Simulation summary

## MnRhIrO$_{6}$ (P$\bar{3}$1c)
r2SCAN+U results
magnetization M: 0.11 μ_B/atom

## MoCo$_{2}$Zn (P4/mmm)
DFT-r2SCAN results
magnetization M: 0.00 μ_B/atom